First-principles data

Calculations on CdSiP2 [I-42d] (+1% biaxial strain in the (100) plane) with DFT-r2SCAN yield a lattice parameter c of 10.59 Å, a ρ of 3.917 g/cm3, an avg. NN distance rNN of 2.340 Å, a shortest Cd nearest-neighbour distance of 2.572 Å, a longest center-to-vertex distance in the Cd coordination polyhedron of 2.575 Å and a lattice strain perpendicular to the (100) planes of -0.987 %. When unstrained CdSiP2 (chalcopyrite, I-42d) is measured, the density is 4 g/cm³. When unstrained CdSiP2 (tetragonal, I-42d) is measured, a = 5.678, c = 10.423 Å.

Calculations on BiSbV2O8 [P2] with DFT-PBEsol yield a Debye characteristic temperature from elastic data of 244.9 K.

With DFT-PBEsol, we obtain for the thallium scandium cadmium fluoride TlScCdF6 [P312] (lattice parameters set to CsScCdF6 values) (remark: without LO-TO splitting) a highest Γ-point phonon frequency of 459 cm-1.

Calculations on the Zr-Ta-Au compound Zr2Ta2Au [I4/mmm] with PET-OMAD-S (machine-learned potential) yield a cell volume per atom of 19.1 Å³/atom.

With DFT-r2SCAN, we obtain for Hf3TiCN3 [Pmm2] (lattice parameters set to Hf3ZrCN3 values) (remark: doubtful: the k-mesh, or the interpolation on it, may be too coarse) a DOS near EF (about ±0.2 eV) of 0.335 states/eV per atom.

Calculations on the Au-Ni-Ag-In compound Au2Ni3AgIn2 [C222] with WC (remark: doubtful: it includes the strain energy of another functional's geometry) yield an E_form of -0.04 eV/atom.

With LAK, we obtain for ZrTaSe2Te2 [P3m1] a calculated band gap of 0.00 eV.

Calculations on Au2HgSnS3Te [Cm] with PET-MAD-S 1.6 (machine-learned potential) yield an isotropic shear modulus μ (Hill approximation) of 9.18 GPa, a Young's modulus E in the Hill approximation of 24.52 GPa, a Poisson's ratio νH in the Hill approximation of 0.335, a longitudinal acoustic velocity (polycrystalline average) of 2.260 km/s, an isotropic aggregate VS of 1.125 km/s and a Debye characteristic temperature from elastic data of 125.6 K.

With SevenNet-0+D3(BJ) (machine-learned potential), we obtain for WSTe [R3m] (-1% biaxial strain parallel to (0001)) an E_strain of 2.129 meV per atom and an average in-plane stress (σxx + σyy)/2 (tensile > 0) of -1.756 GPa.

With rigid-ion Morse (force field), we obtain for α-PbO2-type GeO2 (+0.75% biaxial strain parallel to (001)) an E_strain of 1.436 meV per atom and an average in-plane stress (σxx + σyy)/2 (tensile > 0) of 3.250 GPa.

With DFT-PBEsol, we obtain for ordered Sr0.8Ba0.2Te [I4/mmm] a cell volume per atom of 37.3 Å³/atom.

With DFT-r2SCAN, we obtain for MoTi2SiC4 [P3m1] a DOS near EF (about ±0.2 eV) of 0.318 states/eV per atom.

Calculations on Ti4InC2P [P-6m2] with DFT-PBEsol yield a bulk modulus B of 159 GPa.

Calculations on ordered NbW0.5Mo0.5 [C2/m] with PET-MAD-S 1.6 (machine-learned potential) yield an E_form of -0.04 eV/atom.

With mBEEF, we obtain for CaYIr4 [F-43m] an E_form of -0.66 eV/atom.

Calculations on the strontium copper oxide Sr2Cu3O5 [Cmmm] with DFT-HSE06 (remark: doubtful: it relaxed to a cell whose proportions differ from the given one's by over 8%) yield a DOS near EF (about ±0.2 eV) of 0.127 states/eV per atom.